Simulation summary

Task: estimate the PBEsol result for a vanadium-on-Si substitution in beta-Si3N4 (charge state -1, 2 unpaired electrons) (remark: its small supercell probably lowers the symmetry).
Answer: distance from V to N (the nearest N) 1.86 Å, stretching force constant between V and N (the nearest N) 16.6 eV/Å², distance from V to N (the 2nd to 3rd nearest N) 1.92 Å, stretching force constant between V and N (the 2nd to 3rd nearest N) 13.1 eV/Å², distance from V to N (the 4th nearest N) 1.95 Å and stretching force constant between V and N (the 4th nearest N) 10.5 eV/Å²